Simulation summary

HSE gives the (100) face of tetragonal TiCoNiZn (space group I-4m2) (3.8 Å film) (remark: doubtful: it includes the strain energy of another functional's geometry) a γ_surf of 2.2 J/m^2. AM05 gives the (001) face of scheelite-type NaReO4 (8.7 Å film) a γ_surf of 0.2 J/m^2. LDA predicts that the (100) surface of RbIO3 (space group Pmn21) (12.6 Å film) (remark: doubtful: it includes the strain energy of another functional's geometry) has a γ_surf of 0.3 J/m^2. N12 gives the (110) face of tetragonal W3GeSi5 (space group I4mm) (9.1 Å film) (remark: doubtful: it includes the strain energy of another functional's geometry) a γ_surf of 2.6 J/m^2. SCAN+rVV10 gives the (100) face of tetragonal HfZn8 (space group I4/mmm) (8.3 Å film) (remark: doubtful: it includes the strain energy of another functional's geometry) a γ_surf of 1.2 J/m^2. vdW-DF-C09 predicts that the (10-11) surface of RuIr2Si2 (space group P-3m1) (11.4 Å film) (remark: doubtful: it includes the strain energy of another functional's geometry) has a γ_surf of 2.6 J/m^2. GGA-PBEsol gives the (11-20) face of hexagonal AuAg (space group P-6m2) (8.6 Å film) a γ_surf of 1.2 J/m^2. r2SCAN+SOC predicts that the (001) face of orthorhombic ZrInSn (space group Cmcm) (8.3 Å film) (remark: doubtful: it includes the strain energy of another functional's geometry) has a γ_surf of 1.2 J/m^2. LDA predicts that the (11-20) face of hexagonal Ti4GaAlN2 (space group P-6m2) (4.5 Å film) (remark: doubtful: it includes the strain energy of another functional's geometry) has a γ_surf of 2.6 J/m^2. vdW-DF-C09 gives the (010) face of monoclinic CaAg3Ga3 (space group P2_1/m) (8.7 Å film) (remark: doubtful: it includes the strain energy of another functional's geometry) a γ_surf of 1.1 J/m^2. r²SCAN gives the (100) face of tetragonal AgZn2AlSe4 (space group I-42m) (14.4 Å film) a γ_surf of 0.7 J/m^2. GGA-PBEsol gives the (100) surface of ThFe2Si2 (space group I4/mmm) (8.0 Å film) a γ_surf of 2.4 J/m^2. LDA gives the (10-11) face of rhombohedral CaSnO3 (space group R-3) (4.5 Å film) (remark: doubtful: it includes the strain energy of another functional's geometry) a γ_surf of 1.1 J/m^2. PBEsol+D3 predicts that the (010) face of monoclinic CdHg2Te3 (space group Cc) (20.7 Å film) (remark: doubtful: it includes the strain energy of another functional's geometry) has a γ_surf of 0.4 J/m^2. HSE gives the (10-10) face of trigonal CoPtCu4 (space group P-3m1) (13.5 Å film) (remark: doubtful: it includes the strain energy of another functional's geometry) a γ_surf of 1.5 J/m^2. r²SCAN gives the (001) face of monoclinic Ca4PdIn (space group C2/c) (11.2 Å film) a γ_surf of 0.7 J/m^2.